DFT results

r²SCAN+rVV10 predicts that the CdTe(111)A/rhombohedral Al₂O₃(0001) interface, coincidence cell 3 has a work of separation of 0.966 J/m², a shortest distance across of 2.44 Å and an interface dipole of -0.307 eV.
r²SCAN+rVV10 predicts that the hexagonal NbN(10-10)/Lu(0001) interface has a work of separation of 4.02 J/m², a shortest distance across of 2.14 Å and a contact potential of 1.83 eV.
r²SCAN+rVV10 gives the PtSe₂(0001)/La₂SiO₅(10-1) interface (remark: this method failed a lab check: work of separation) a work of separation of 0.386 J/m².
r²SCAN+rVV10 predicts that the Cu₂O(110)/CaIn₂P₂(10-10) interface has a work of separation of 1.12 J/m², a shortest distance across of 2.17 Å and an interface dipole of 0.120 eV.
r²SCAN+rVV10 predicts that the BaNb₂O₆(010)/AlNbO₄(110) interface has a work of separation of 1.26 J/m², a shortest distance across of 1.93 Å and an interface dipole of -0.703 eV.
r²SCAN+rVV10 predicts that the TaAs(101)/BeO(11-20) interface (remark: this method failed a lab check: work of separation) has a work of separation of 0.619 J/m².
r²SCAN+rVV10 predicts that R-3m GeSb2Te4(0001) on Fm-3m SrO(100) has a work of separation of 0.343 J/m², a shortest distance across of 3.50 Å and an interface dipole of 0.654 eV.
r²SCAN+rVV10 gives the Mg(10-10)/Ag₂GeO₃(010) interface (remark: this method failed a lab check: work of separation) a work of separation of 3.33 J/m².
r²SCAN+rVV10 gives the rhombohedral BaTiO₃(11-20)/cubic CdS(110) interface a work of separation of 1.18 J/m², a shortest distance across of 2.44 Å and an interface dipole of -0.863 eV.
r²SCAN+rVV10 predicts that the PbSe(111)/TlSbTe₂(0001) interface has a work of separation of 0.797 J/m², a shortest distance across of 3.15 Å and an interface dipole of 0.0310 eV.
r²SCAN+rVV10 predicts that the Ag(111)/LuMg(111) interface has a work of separation of 2.38 J/m², a shortest distance across of 2.64 Å and a contact potential of 1.51 eV.
r²SCAN+rVV10 predicts that Fm-3m Al(100) on Pnma SrNbO3(010) has a work of separation of 1.90 J/m², a shortest distance across of 1.92 Å and a contact potential of 2.36 eV.
r²SCAN+rVV10 gives P6/mmm VB2(10-11) on F-43m ZnS(110) (remark: this method failed a lab check: work of separation) a work of separation of 0.823 J/m².
r²SCAN+rVV10 predicts that the TmAu(110)/tetragonal PbTiO₃(210) interface, coincidence cell 3 (remark: this method failed a lab check: work of separation) has a work of separation of 2.53 J/m².
r²SCAN+rVV10 predicts that the GdInO₃(11-20)/LaSeF(10-12) interface has a work of separation of 1.14 J/m², a shortest distance across of 2.13 Å and an interface dipole of -0.00225 eV.
r²SCAN+rVV10 predicts that the HoTe(100)/Rh(100) interface has a work of separation of 3.06 J/m², a shortest distance across of 2.55 Å and a contact potential of -1.74 eV.
r²SCAN+rVV10 predicts that the Ta₂N(0001)/MgAu(110) interface, coincidence cell 3 has a work of separation of 3.23 J/m², a shortest distance across of 2.67 Å and a contact potential of 0.767 eV.
r²SCAN+rVV10 gives the In(110)/InSe(0001) (P6₃/mmc) interface (remark: this method failed a lab check: work of separation) a work of separation of 0.321 J/m².
r²SCAN+rVV10 gives Pbcn W2C(010) on Pnma Sr2Si(100) (remark: this method failed a lab check: work of separation) a work of separation of 2.35 J/m².
r²SCAN+rVV10 gives Pb(001) in contact with V-ended V₂AlC(0001) a work of separation of 2.59 J/m², a work of adhesion (at most twice the metal's surface energy) of 0.933 J/m², a contact angle of 0 degrees and a spacing of 2.35 Å.
r²SCAN+rVV10 predicts that the Ta(110)/CaF₂(111) interface (remark: this method failed a lab check: work of separation) has a work of separation of 0.586 J/m².
r²SCAN+rVV10 predicts that the CaAl₄O₇(100)/BaAl₂O₄(10-10) interface, coincidence cell 2 has a work of separation of 2.19 J/m², a shortest distance across of 1.74 Å and an interface dipole of -0.632 eV.
r²SCAN+rVV10 predicts that P-4m2 CdZnTe2(100) [zincblende (110)] on I-42d CuGaS2(110), fit 2 has a work of separation of 0.325 J/m², a shortest distance across of 2.61 Å and an interface dipole of -0.339 eV.
r²SCAN+rVV10 gives P-3m1 Ti2O(0001) on P63/mmc Ti(0001), fit 3 a work of separation of 4.33 J/m², a shortest distance across of 2.61 Å and a contact potential of 0.0481 eV.